HSE06 on r2SCAN geometries predicts that an O atom (bonded to 2 In, 1 Ga and 1 Zn; 3.06 Å from the defect) at an O vacancy holding one H (charge +1; as H on metal; the missing O was bonded to 2 In and 2 Zn; nearest metals In at 2.0 Å, Zn at 2.2 Å, In at 2.2 Å, Zn at 2.3 Å and Ga at 3.4 Å) in low-density a-InGaZnO₄ (ρ = 5.24 g/cm³) (remark: such values missed their lab check; a learned potential made the glass) has a ¹⁷O quadrupole coupling constant (C_Q) of -2.65 MHz.
r2SCAN meta-GGA predicts that an O atom (bonded to 3 Ga; 2.87 Å from the defect) at an O vacancy holding one H (charge -1; as H on metal; the missing O was bonded to 2 Ga and 2 Zn; nearest metals Ga at 1.8 Å, Ga at 2.2 Å, Zn at 2.4 Å, Zn at 2.6 Å and Zn at 2.9 Å) in amorphous In-Ga-Zn oxide (In:Ga:Zn = 1:3:6) (remark: such values missed their lab check; a learned potential made the glass; metals trap two of the electrons, and in HSE06 such forms are almost never as stable as charge +1) has a ¹⁷O quadrupole coupling constant (C_Q) of 6.02 MHz and an EFG tensor asymmetry of 0.32.
HSE06 on r2SCAN geometries predicts that an O atom (bonded to 1 In, 1 Ga and 1 Zn; 2.53 Å from the defect) at an O vacancy (charge +2; the missing O was bonded to 1 In, 1 Ga and 2 Zn; nearest metals Zn at 2.4 Å, Zn at 2.4 Å, Ga at 2.6 Å, Zn at 3.3 Å and Ga at 3.4 Å) in a-InGaZnO (In:Ga:Zn = 1:1:2) (remark: such values missed their lab check; a learned potential made the glass; includes a lasting rearrangement of the glass) has a ¹⁷O quadrupole coupling constant (C_Q) of 5.53 MHz.
LAK on r2SCAN geometries gives an O atom (bonded to 3 In and 1 Zn; 2.94 Å from the defect) at an O vacancy holding one H (charge -1; as H on metal; the missing O was bonded to 3 In and 1 Zn; nearest metals In at 2.0 Å, In at 2.1 Å, Zn at 2.3 Å, In at 2.5 Å and Zn at 3.3 Å) in a-InGaZnO (In:Ga:Zn = 2:1:1) (remark: such values missed their lab check; a learned potential made the glass; it may ionize in a larger cell; metals trap two of the electrons, and in HSE06 such forms are almost never as stable as charge +1; includes a lasting rearrangement of the glass) a ¹⁷O quadrupole coupling constant (C_Q) of -2.03 MHz.
r2SCAN meta-GGA gives an O atom (bonded to 2 In, 1 Ga and 1 Zn; 2.96 Å from the defect) at an O vacancy holding one H (charge -1; as H on metal; the missing O was bonded to 2 In, 1 Ga and 1 Zn; nearest metals Zn at 1.8 Å, In at 1.8 Å, Zn at 2.5 Å, In at 2.7 Å and In at 3.5 Å) in a-InGaZnO (In:Ga:Zn = 4:1:1) (remark: such values missed their lab check; a learned potential made the glass; it may ionize in a larger cell; metals trap two of the electrons, and in HSE06 such forms are almost never as stable as charge +1) a ¹⁷O quadrupole coupling constant (C_Q) of 2.54 MHz and an EFG tensor asymmetry of 0.83.
LAK on r2SCAN geometries gives an O atom (bonded to 3 In and 1 Zn; 3.08 Å from the defect) at an O vacancy (charge +2; the missing O was bonded to 2 In and 1 Zn; nearest metals In at 2.3 Å, In at 2.4 Å, Zn at 2.8 Å, In at 2.8 Å and In at 3.1 Å) in a-InGaZnO (In:Ga:Zn = 2:1:2) (remark: such values missed their lab check; a learned potential made the glass; the sign means little, as η is near 1) a ¹⁷O quadrupole coupling constant (C_Q) of -1.88 MHz.